First-principles data

Si dangling bond (three C back bonds) near the interface of SiO2 with the polar faces of 4H-SiC, 0.8 Å into the 4H-SiC from interface 1, the Si face, (0001), of 4H-SiC against SiO2, total charge 0, reaction: Si• + H2O → Si-OH + H by RPBE (remark: one path at one site in one model; the released atom ends up bonded, not free; not checked against measurements) -> forward barrier 1.40 eV, reverse barrier 2.40 eV, reaction energy (final less initial state) -1.00 eV
SiO2/Si0.75Ge0.25(001) interface with the Si0.75Ge0.25 strained to Si, Si dangling bond (backed by two Si and one Ge, a centre of the Pb family) near the interface, 0.9 Å into the Si0.75Ge0.25 from interface 1, total charge 0, reaction: Si-H + HCl → Si-Cl + H2 by r²SCAN (remark: one path at one site in one model; not checked against measurements) -> forward barrier 0.86 eV, reverse barrier 1.72 eV, reaction energy (final less initial state) -0.85 eV